Simulation summary

compound	symmetry	system	functional	result
MoO2Y2	I4/mmm, #139	-	hybrid DFT (HSE06)	highest spin moment of any atom 3.183 μB
AgAu	P4/nmm, #129	superlattice period 4 + 4	MACE-MPA-0 (machine-learned potential)	cell volume per atom 18.2 A^3/atom
O4SiSn	I41/a, #88	-	DFT (r2SCAN)	energy at which optical absorption first reaches 10 per micrometre 4.450 eV; reflectivity at 589 nm 11.13 %; n(589 nm) 2.002; optical extinction coefficient at a wavelength of 589 nm 0.000; n(193 nm) 2.005; optical extinction coefficient at a wavelength of 193 nm 0.377
BCNa	P63/mmc, #194	-	SevenNet-l3i5 (machine-learned potential)	enthalpy of formation -0.06 eV per atom
BaGaNbO6Sr	F-43m, #216	superlattice period 1 + 1	N12	cell volume per atom 12.5 A^3/atom
NiTi3	Pm-3n, #223	-	DFT (r2SCAN)	enthalpy of formation -0.18 eV per atom
HNbS2	R3m, #160	-	DFT (LDA)	cell volume per atom 14.1 A^3/atom
MnCoFe2	P4/mmm	3 + 3 superlattice	PBEsol+DMFT	calculated band gap 0.00 eV